First-principles data

[r2SCAN] orthorhombic ZnMgBaS3 (No. 63): root-mean-square displacement of barium atoms along a at 298 K = 0.090 angstrom, root-mean-square displacement of barium atoms along b at 298 K = 0.099 angstrom, rms vibrational amplitude of barium in the c direction at 298 K = 0.146 angstrom, root-mean-square displacement of magnesium atoms along a at 298 K = 0.108 angstrom, root-mean-square displacement of magnesium atoms along b at 298 K = 0.124 angstrom, rms vibrational amplitude of magnesium in the c direction at 298 K = 0.097 angstrom